First-principles data

* BaZn(BO₃)F [P6̄, #174], electron carriers: r2SCAN with spin–orbit coupling 300 K Seebeck coefficient when doped to 1e+18 carriers per cubic centimeter -405 uV/K, 300 K Seebeck coefficient when doped to 1e+19 carriers per cubic centimeter -214 uV/K, 300 K Seebeck coefficient when doped to 1e+20 carriers per cubic centimeter -69 uV/K